Calculated properties

- bare bixbyite In2O3(111), reaction InCl3(PMe3)* + 3 H* (on O) → In vacancy holding 3 H + InCl3(PMe3)(g) at a top In atom (originally bonded to 5 O), 1.78 nm² cell: HSE06-D3(BJ)//r²SCAN+rVV10 (remark: not checked against measurements; a state may be metastable; the last uptake includes an O atom's return to its site) energy required for desorption of the etch product 2.71 eV
- CoCl2(10-14) surface, reaction Co(hfac)* + Cl* → Co vacancy + CoCl(hfac)(g) at a top Co atom (originally bonded to 5 Cl), 1.49 nm² supercell: rev-vdW-DF2//r²SCAN+rVV10 (remark: not checked against measurements) energy required for desorption of the etch product 1.32 eV